First-principles data

Zn4SSe2Te in P3m1; r²SCAN; calculated band gap 0.89 eV
V3CN2 in Amm2, on the lattice of Ta3CN2; r²SCAN; mean distance to the nearest neighbour 2.029 Å; mean distance from the V site to its first shell of neighbours 2.158 Å
chalcopyrite SnZnP₂, ε_biax = +2% in the (001) plane; PBEsol; lattice constant a 5.736 Å; lattice constant c 11.06 Å; density 4.493 g/cm³; mean distance to the nearest neighbour 2.419 Å; shortest distance from Sn to its first shell of neighbours 2.531 Å; longest distance from Sn to its first shell of neighbours 2.531 Å [experiment: unstrained SnZnP2 (I-42d): a = 5.651 Å; unstrained SnZnP2 (chalcopyrite, I-42d): density = 4.52 g/cm³ (298 K, X-ray)]
triclinic AlGe in No. 2; PET-OMat-S (machine-learned potential); formation energy 0.05 eV per atom
rhombohedral VWTe₄ in No. 160; r2SCAN+rVV10; formation energy -0.24 eV per atom
orthorhombic ZnPtTi₄ in No. 65, fixed Hf₄PtZn cell; PBEsol (remark: without LO-TO splitting); highest zone-center phonon frequency 211 cm⁻¹
KCs4CuO2Se in P4/mmm; SCAN (remark: doubtful: it includes the strain energy of another functional's geometry); formation energy -1.21 eV per atom
tetragonal Al₂CaTe₄ in No. 97; BEEF-vdW; elastic constant C13 13.77 GPa; elastic constant C33 72.88 GPa; elastic constant C44 17.43 GPa; Poisson's ratio (Hill average) 0.322
trigonal Al₃CuAg₂ in No. 156; PET-MAD-S 1.6 (machine-learned potential); bulk modulus 94 GPa
trigonal GeSb₄STe₆ in No. 164; r²SCAN; hole mass (harmonic mean over directions) 0.095 m_e
GaAlB2AsP3 in Pm; HSE06; density 3.619 g/cm³; mean distance to the nearest neighbour 2.083 Å; lattice constant a 6.171 Å; lattice constant b 3.566 Å; lattice constant c 6.309 Å; β of the conventional cell 109.0 °
tetragonal MgCaAsBr in No. 129; LDA; mean electronic relative permittivity 8.338; long-wavelength refractive index (mean over directions) 2.888; birefringence (extraordinary less ordinary index) -0.396
rhombohedral AuPd₂Sr in No. 166; r²SCAN; density of states within about 0.2 eV of the Fermi level 0.341 states/eV per atom; mean Fermi velocity 8.457 10⁵ m/s; Drude plasma energy (mean over directions) 5.565 eV; Drude plasma energy (in the basal plane) 6.430 eV; Drude plasma energy (along c) 3.198 eV; resistivity times mean free path, ρλ (mean over directions) 14.92 10⁻¹⁶ Ω m²
tetragonal FeIrSrB₂ in No. 119; AM05+SOC; density of states within about 0.2 eV of the Fermi level 0.712 states/eV per atom; largest spin moment on one atom 0.517 μB; largest orbital moment on one atom, in size 0.024 μB
monoclinic PtSi in No. 12; r²SCAN; bulk modulus 172 GPa
PtAgCu6 in P4/mmm; MACE-MPA-0 (machine-learned potential); formation energy -0.03 eV per atom